* diamond cubic Si, O_Si defect, M_tot = 0 μ_B at q = 0, M_tot = 1 μ_B at q = -1: DD-r2SCAN (remark: it has rearranged away from the named sites) (0/−) defect level above the top of the valence band 0.80 eV, (0/−) defect level below the bottom of the conduction band 0.34 eV [measured: Si (Fd-3m): defect level above the valence band 0.35 eV (for O, acceptor), defect level below the conduction band 0.16 eV (for O, acceptor (-/0), off-centre substitutional site)]
* tetragonal TiPbO3, Au_i defect: r2SCAN with HSE06 band edges (remark: a lower state may be missing; spin-orbit coupling matters here, and is left out; less sure for a partly filled d or f shell; the host's gap is unsure) (3+/+) defect level above the top of the valence band 1.22 eV, (3+/+) defect level below the bottom of the conduction band 1.84 eV
* Ru interstitial in a-SrTiO3, averaged over the lowest-energy site in each cell: r2SCAN+rVV10 on r2SCAN geometries (remark: not checked against measurements; a learned potential made the glass) (4+/3+) defect level above the top of the valence band 0.82 eV, (3+/2+) defect level above the top of the valence band 1.65 eV, (2+/+) defect level above the top of the valence band 2.07 eV, (+/0) defect level above the top of the valence band 2.48 eV
* wurtzite BeO [P6_3mc, no. 186], Pb_Be defect: r2SCAN with HSE06 band edges (remark: spin-orbit coupling matters here, and is left out; the host's gap may be too narrow) (+/0) defect level above the top of the valence band 3.77 eV, (+/0) defect level below the bottom of the conduction band 5.79 eV, (0/−) defect level above the top of the valence band 8.07 eV, (0/−) defect level below the bottom of the conduction band 1.49 eV, (−/2−) defect level above the top of the valence band 8.38 eV, (−/2−) defect level below the bottom of the conduction band 1.18 eV
* Zn3MgSe4 [P-43m, no. 215], Ni_Mg defect, alloy with ordered site occupancies: r2SCAN with HSE06 band edges (remark: less sure for a partly filled d or f shell; the host's gap may be too narrow; this method missed its lab check) (+/0) defect level above the top of the valence band 0.49 eV, (+/0) defect level below the bottom of the conduction band 2.15 eV, (0/−) defect level above the top of the valence band 2.04 eV, (0/−) defect level below the bottom of the conduction band 0.60 eV
* wurtzite GaN [P6_3mc, no. 186], Ta_i defect, M_tot = 0 μ_B at q = +3, M_tot = 1 μ_B at q = +2: HISS (remark: the same atoms are lower as another defect; this method missed its lab check) (3+/2+) defect level above the top of the valence band 2.52 eV, (3+/2+) defect level below the bottom of the conduction band 1.54 eV
* β-Ga2O3 [C2/m], P on O's site, on the O site with 4 Ga neighbours at a mean 2.01 Å, and after taking an electron on the O site with 3 Ga neighbours at a mean 1.87 Å, net spin 0 μB at charge +7 and 1 μB at charge +6: r2SCAN (remark: it has rearranged away from the named sites; the same atoms are lower as another defect; one charge is never the lowest (negative U); an unsure charge correction; this method missed its lab check) (7+/6+) defect level above the top of the valence band 0.63 eV, (7+/6+) defect level below the bottom of the conduction band 2.39 eV
* cubic ZnTe, H_i defect, M_tot = 1 μ_B at q = 0, M_tot = 0 μ_B at q = -1: HISS (remark: one charge is never the lowest (negative U); this method missed its lab check) (0/−) defect level above the top of the valence band 0.85 eV, (0/−) defect level below the bottom of the conduction band 1.77 eV
* alpha-AlF3 [R-3c], interstitial Ag: G0W0@r2SCAN + r2SCAN relaxation energies (remark: a lower state may be missing; less sure for a partly filled d or f shell; an unsure finite-size correction; the carriers may be the host's own; a charge may not be stable; the host's gap may be too narrow; not converged with the cell's size; not checked against measurements) (2+/+) defect level above the top of the valence band 2.62 eV
* hexagonal La2O3, (Y_La–Y_La) defect complex, most stable geometry for each charge state: HSE06 (remark: its two charges lie on unlike sites or axes; not checked against measurements) (0/−) defect level above the top of the valence band 5.19 eV, pressure coefficient of the (0/-1) transition level relative to the valence band maximum 18 meV/GPa, d(E_C − E_T)/dp, 0/-1 level -13 meV/GPa
* theta-Al2O3, (Si_Al–N_O) defect complex, most stable geometry for each charge state: r2SCAN (remark: its two charges lie on unlike sites or axes; not checked against measurements) (+/0) defect level above the top of the valence band 0.92 eV, pressure coefficient of the (+1/0) transition level relative to the valence band maximum -5 meV/GPa, d(E_C − E_T)/dp, +1/0 level 50 meV/GPa
* 4H-SiC, (O_i–Be_Si) defect complex, most stable geometry for each charge state: DD-r2SCAN (remark: its two charges lie on unlike sites or axes; not checked against measurements) (−/2−) defect level above the top of the valence band 2.06 eV, pressure coefficient of the (-1/-2) transition level relative to the valence band maximum -3 meV/GPa, d(E_C − E_T)/dp, -1/-2 level 6 meV/GPa